{"compound": "Mg2HgCdSe4", "space_group": "I-4", "system": "bands: hse06, direction: fastest, kelvin: 300, field: 100, length: 50", "method": "ensemble Monte Carlo (on r²SCAN's valleys corrected by HSE06)", "maximum drift velocity of electrons [10⁷ cm/s]": 1.59, "field at which electrons reach 90% of their maximum velocity [kV/cm]": 38, "field at the electrons' peak velocity [kV/cm]": 49, "fall of the electrons' velocity between the field of its maximum and twice that field [%]": 29, "drift velocity of electrons at 100 kV/cm [10⁷ cm/s]": 1.11, "mean energy of electrons at 100 kV/cm [eV]": 0.802}
{"compound": "Zn4CdTe5", "space_group": "I-4m2, #119", "method": "r²SCAN+rVV10", "lattice thermal conductivity in its best direction at 300 K by the Boltzmann equation in r2SCAN [W/(m K)]": 7.39}